Simulation summary

Q: What does r²SCAN on HSE06 geometries give for Al on Hf's site next to N on O's site in monoclinic HfO2 (P21/c) (charge +3, spin 1/2, on the O site with 3 Hf at a mean 2.08 Å, about C1 symmetry, nucleus: O with 1 N at 1.35 Å and 2 Hf at 2.16 to 2.29 Å, 1.35 Å from the atom with the most spin)?
A: The ¹⁷O quadrupole coupling constant is -12.6 MHz and the spin density integrated over the atom's Voronoi cell is 0.113 electrons.

Task: estimate the LAK on r²SCAN geometries result for a Zn atom (neighbours O at 1.89, 1.90 and 1.92 Å; H at 1.64 and 1.96 Å; nearest metal Zn at 2.90 Å; 1.64 Å from the defect) at an O vacancy holding two H (charge +1; as two H on metals; the missing O was bonded to 2 Ga and 2 Zn; nearest metals Ga at 2.0 Å, Zn at 2.0 Å, Zn at 2.3 Å, Ga at 2.4 Å and Ga at 3.3 Å) in amorphous Ga-Zn oxide (Ga:Zn = 5:1) (remark: a learned potential made the glass; this form is never the stable one in HSE06).
Answer: Ns↑ − Ns↓ in the atom's PAW sphere -0.018 electrons, p spin population ρp inside the atom's PAW sphere 0.000 electrons and d-projected spin population within the atomic PAW sphere 0.126 electrons

Task: estimate the scalar-relativistic r²SCAN result for the Cl–W pair (neutral atoms, isolated) (lowest electronic state obtained, classical binary collision, repulsive part of the potential only, chlorine on tungsten at rest, incident energy in the lab frame) (remark: not checked against measurements).
Answer: elastic stopping cross section at 119 eV 133 eV Å², elastic stopping cross section at 358 eV 249 eV Å², elastic stopping cross section at 1193 eV 442 eV Å² and elastic stopping cross section at 3578 eV 684 eV Å²

Task: estimate the RPBE//rev-vdW-DF2 result for cyclo[C(O)CCHCH2CCHCHCH2]* → cyclo[C(O)CCHCHCCHCHCH2]* + H* on Rh(211) (remark: not checked against measurements).
Answer: reaction energy at infinite separation of the adsorbed species -0.13 eV

Q: What does rev-vdW-DF2//r²SCAN+rVV10 give for a full inhibitor layer of butanal (bound by butanal → C4H7O* + ½ H2) on clean (0001) facet of Co (in-plane cell area 1.47 nm², areal density of 6.1 molecules/nm²) (remark: r2SCAN+rVV10 missed its lab check on layers' densities and losses)?
A: The total reaction energy of the layer divided by its number of molecules is -0.79 eV and the adsorption reaction energy of the weakest-bound molecule in the layer (negative = exothermic) is -0.91 eV.

Task: estimate the CCSD(T)//ωB97X-D3(BJ) result for the gas-phase ion-pair formation e⁻ + SiCl3I → SiCl3⁺ + I⁻ + e⁻ (remark: not checked against measurements).
Answer: thermochemical threshold at 0 K 7.95 eV

Task: estimate the PBEsol ΔSCF on r²SCAN+rVV10 geometries result for an N atom (bonded to 2 C and Zr) of intact adsorbed Zr(NEtMe)4 on bare (100) face of MgO (surface concentration Γ = 0.71 nm⁻²) (remark: not checked against measurements).
Answer: N 1s photoemission binding-energy shift ΔEb from the N site bonded to 2 C and Zr in an isolated TEMAZr molecule -0.90 eV

Q: What does r²SCAN give for a Ga atom (neighbours O at 1.84, 1.85, 1.86, 2.08 and 2.11 Å; nearest metal Zn at 2.87 Å; 2.54 Å from the defect) at interstitial H (charge +1; as a hydroxyl; nearest metals Zn at 2.5 Å, Ga at 2.5 Å, In at 2.6 Å, Ga at 2.7 Å and In at 2.8 Å) in In-Ga-Zn oxide (amorphous, 2:1:1 metal atomic ratio) (remark: such values missed their lab check; a learned potential made the glass; the sign means little, as η is near 1)?
A: The gallium-71 quadrupolar coupling C_Q is 21.1 MHz and the EFG asymmetry parameter η is 0.96.

Task: estimate the r²SCAN+rVV10 result for Hf0.5Zr0.5O2 (polar orthorhombic, Pca2_1) co-doped with Y on 3.12% and Gd on 3.12% of cation sites, with charge-compensating vacancies on 1.56% of the O sublattice (no applied stress, random alloy modelled by one Hf15Zr15YGdO63 SQS, single-domain, axis convention: 1 the longest axis, 3 parallel to P on the fluorite-referenced branch).
Answer: clamped-ion piezoelectric stress constant e33 0.59 C m⁻², piezoelectric tensor component e33, internal-displacement contribution -2.09 C m⁻² and clamped-ion elastic modulus C33 428 GPa

Q: What does detailed balance with unit sticking on RPBE//rev-vdW-DF2 give for HCN adsorbed on Mo/N-terminated β-Mo2N(001) (remark: the same calculation in rev-vdW-DF2 missed its lab check on binding energies)?
A: The log10 of the desorption rate constant in s⁻¹ at 200 °C is 1.0, the log10 of the desorption rate constant in s⁻¹ at 300 °C is 3.7 and the log10 of the desorption rate constant in s⁻¹ at 400 °C is 5.6.

Q: What does HSE06-D3(BJ)//r²SCAN+rVV10 give for the reaction Al(acac)3* → Al vacancy + Al(acac)3(g) at a top Al atom (originally bonded to 2 O and 2 F) on amorphous Al2O3 with 7.2 F per nm² (1.11 nm² cell) (remark: not checked against measurements; a state may be metastable; crowded by its periodic images; one patch of a glass that a learned potential made; the surface is metastable, as it has a lower form)?
A: The desorption energy (E_des) of the etch product is 2.45 eV.

Q: What does r²SCAN+rVV10 give for the band of the bend of OH bonded to three Zn (the higher in wavenumber of 2 such; 2 modes per cell) at the reacting site before the step O-H* + SiMe3(NMe2) → O-SiMe3* + HNMe2 on hydroxylated wurtzite ZnO(0001) (5.6 bridging OH/nm²) (1.1 nm² surface cell) (remark: such values missed their lab check in r2SCAN+rVV10; the slab has an unscreened polarization field)?
A: The ω_harm (intensity-weighted mean) is 592 cm⁻¹ and the harmonic vibrational frequency upon H-to-D isotopic substitution is 442 cm⁻¹.

Task: estimate the r²SCAN + transition-state theory with r²SCAN vibrations result for an yttrium self-interstitial (Y_{i}) in cubic YAl2 (#227) (remark: this method missed its lab check on diffusion in compounds; its lowest form is Y on Al's site plus Al interstitial; a lower path may exist).
Answer: log₁₀ of the defect's own diffusivity (cm²/s, not multiplied by defect concentration) at 300 °C -15.5

Q: What does ωB97M-V//ωB97X-D3(BJ) give for dissociative electron ionisation of an isolated GaH2(NiPr2) molecule into GaH2⁺, neutral NiPr2 and 2 outgoing electrons (remark: not checked against measurements)?
A: The thermochemical threshold at 0 K is 10.32 eV.

Task: estimate the CCSD(T)//ωB97X-D3(BJ) result for the gas-phase dissociative ionization e⁻ + InH2(SiMe3) → InH2 + SiMe3⁺ + 2 e⁻ (remark: not checked against measurements).
Answer: thermochemical threshold at 0 K 8.95 eV

Task: estimate the ωB97M-V//ωB97X-D3(BJ) result for the O-loss channel forming PtBr2⁻ in DEA to gaseous PtOBr2 (remark: not checked against measurements; a ground state's spin is unsure).
Answer: thermochemical threshold at 0 K -1.29 eV